When SrCa14Mg in P4/mmm is calculated with DFT-r2SCAN, the enthalpy of formation is 0.0 eV atom⁻¹.
When triclinic NaFe2Mo3O12 in P-1, #2 is calculated with r2SCAN+U, the enthalpy of formation is -1.9 eV atom⁻¹.
We ran DFT-r2SCAN on monoclinic Cr4Mn2Zn3C3 in C2/c, #15 and found that its enthalpy of formation is 0.0 eV atom⁻¹.
When trigonal Cs2RbSb2Br9 in P-3m1, #164 is calculated with r2SCAN+rVV10, the enthalpy of formation is -1.3 eV atom⁻¹.
We ran DFT-r2SCAN on IrPd2Pt6 in C2/m and found that its enthalpy of formation is 0.0 eV atom⁻¹.
We ran DFT-r2SCAN on tetragonal Ca5Ag4Al in P4/mmm, #123 and found that its enthalpy of formation is -0.3 eV atom⁻¹.
When tetragonal Ba6As3O2 in I4/mmm, #139 is calculated with r2SCAN+rVV10, the enthalpy of formation is -1.9 eV atom⁻¹.
We ran DFT-r2SCAN on monoclinic Y2Ni5B4 in C2/m, #12 and found that its enthalpy of formation is -0.5 eV atom⁻¹.
When monoclinic Yb2Be2NiSi2O10 in P21/c, #14 is calculated with r2SCAN+U, the enthalpy of formation is -3.1 eV atom⁻¹.
When tetragonal BaCa2Zn in I4/mmm, #139 is calculated with DFT-r2SCAN, the enthalpy of formation is -0.1 eV atom⁻¹.
We ran DFT-r2SCAN on tetragonal Y2RhAgC in P4/mmm, #123 and found that its enthalpy of formation is -0.5 eV atom⁻¹.
We ran DFT-r2SCAN on tetragonal La6FeIn2 in I4/mmm, #139 and found that its enthalpy of formation is -0.3 eV atom⁻¹.
Measurements on Mn (β, P4332) find a formation enthalpy of 2 kJ/mol (298 K). We ran DFT-r2SCAN on Mn in P63/mmc and found that its enthalpy of formation is 0.1 eV atom⁻¹.
We ran DFT-r2SCAN on monoclinic Mg2Ir3Zn6 in C2/m, #12 and found that its enthalpy of formation is -0.3 eV atom⁻¹.
When Ba3Ca4Mg in P4/mmm is calculated with DFT-r2SCAN, the enthalpy of formation is 0.0 eV atom⁻¹.
We ran DFT-r2SCAN on AgTcF6 in R-3 and found that its enthalpy of formation is -2.1 eV atom⁻¹.
When tetragonal LaCo9Ge4 in I4/mcm, #140 is calculated with DFT-r2SCAN, the enthalpy of formation is -0.2 eV atom⁻¹.
We ran r2SCAN+U on trigonal CeAgMnF6 in P-31c, #163 and found that its enthalpy of formation is -3.1 eV atom⁻¹.
When orthorhombic Ni5Cu in Amm2, #38 is calculated with DFT-r2SCAN, the enthalpy of formation is 0.1 eV atom⁻¹.
When monoclinic Sr4AmTi5O15 in C2/m, #12 is calculated with r2SCAN+U, the enthalpy of formation is -3.4 eV atom⁻¹.
We ran r2SCAN+rVV10 on monoclinic BaSr3Pt2 in C2/m, #12 and found that its enthalpy of formation is -0.6 eV atom⁻¹.
When orthorhombic CrPSe3 in Pnma, #62 is calculated with r2SCAN+rVV10, the enthalpy of formation is -0.4 eV atom⁻¹.
We ran r2SCAN+rVV10 on trigonal Ba2TeCl2 in P-3m1, #164 and found that its enthalpy of formation is -2.6 eV atom⁻¹.
When Y3In3Al in C2/m is calculated with DFT-r2SCAN, the enthalpy of formation is -0.6 eV atom⁻¹.
When tetragonal Ag2WS4 in P-42m, #111 is calculated with r2SCAN+rVV10, the enthalpy of formation is -0.3 eV atom⁻¹.
When tetragonal HfVRh6 in P4/mmm, #123 is calculated with DFT-r2SCAN, the enthalpy of formation is -0.6 eV atom⁻¹.
When Sc3IrZn8 in R3m is calculated with DFT-r2SCAN, the enthalpy of formation is -0.4 eV atom⁻¹.
We ran DFT-r2SCAN on rhombohedral RuPd2Pt2 in R-3m, #166 and found that its enthalpy of formation is 0.0 eV atom⁻¹.
When monoclinic Rb2AcNpSe4 in P2/m, #10 is calculated with r2SCAN+rVV10, the enthalpy of formation is -1.9 eV atom⁻¹.
When cubic Mg4Co7As6 in Im-3m, #229 is calculated with DFT-r2SCAN, the enthalpy of formation is -0.3 eV atom⁻¹.
When tetragonal LaBiO2Br2 in P4mm, #99 is calculated with r2SCAN+rVV10, the enthalpy of formation is -2.3 eV atom⁻¹.
We ran DFT-r2SCAN on rhombohedral Y2NiAl6Si4 in R-3m, #166 and found that its enthalpy of formation is -0.5 eV atom⁻¹.